DFT results

According to HSE06@PBE, a sheet of BiSbS2I2 (space group Pmc21) (2 layers) has an EA of 4.38 eV.
At the DFT-PBE level, Ba₂ZrSnO₆ (space group No. 123) shows a unit cell dimension a of 4.224 Å and a lattice constant c of 8.377 Å.